First-principles data

Pd-covered Pt(111) under a strain of +1.5% at 180 °C
functional: RPBE harmonic vibrations
ν<sub>M</sub>–CO (atop): 445 cm⁻¹

layer of Pt<sub>3</sub>Ag on the (0001) face of rhenium (strain −1.5%, temperature 120 °C)
functional: RPBE harmonic vibrations
ν<sub>M</sub>–CO (atop): 436 cm⁻¹
ν_C–O (on-top CO): 2037 cm⁻¹

Pd/Pt/Au(111) at 150 °C
functional: RPBE harmonic vibrations
ν<sub>M</sub>–CO (atop): 462 cm⁻¹
ν_C–O (on-top CO): 2053 cm⁻¹